DFT results

MnErSi in Pnma, no. 62 was studied in r²SCAN, where its largest sphere-integrated spin magnetic moment (4f moments omitted) equals 3.56 μ_B and its energy difference E$_{non}$-AM − E$_{AM}$ between the most stable non-altermagnetic and altermagnetic orders equals -24 meV per magnetic atom.